r²SCAN molecular dynamics gives one impact of a neutral 25 eV He atom on clean (100)-oriented tungsten surface (incident along the normal, on a line that passes 1.46 Å from W at the top and 1.59 Å from W at the top, slab at 0 K) (remark: one trajectory, not a mean) a max. He depth relative to the highest host atom (positive below, negative above) of 3.88 Å, a r_min(projectile–W) over the trajectory of 1.07 Å and a maximum recoil energy Er,max of W slab atoms of 1.52 eV.